DFT results

formula; symmetry; method; result
Ga6Te4SeS; Cm; r²SCAN+D3(BJ); "mean interatomic distance between selenium and its 3 nearest neighbouring atoms 2.493 Å; mean interatomic distance between sulfur and its 3 nearest neighbouring atoms 2.389 Å"
Sn4S5Te2Se; Cm; GGA-PBE; "mean interatomic distance between selenium and its 3 nearest neighbouring atoms 2.765 Å; mean interatomic distance between tellurium and its 3 nearest neighbouring atoms 3.007 Å"
Hf3ZrSe2S2Te4; Cm; PBE+D3(BJ); "mean interatomic distance between selenium and its 3 nearest neighbouring atoms 2.672 Å; mean interatomic distance between sulfur and its 3 nearest neighbouring atoms 2.540 Å"
Bi2Sb2SeS3Te2; Pm; PBE+D3(BJ); "mean interatomic distance between selenium and its 3 nearest neighbouring atoms 2.831 Å; mean interatomic distance between sulfur and its 3 nearest neighbouring atoms 2.725 Å"